First-principles data

With rev-vdW-DF2, we obtain for CO adsorbed on Ir(211) precovered with 9.1 CO per nm² (1.09 nm² cell) a Bader charge on the adsorbate (net) of -0.13 e, a Δφ on adsorption of 0.03 eV and a highest unscaled harmonic adsorbate frequency ω_max of 1988 cm^-1.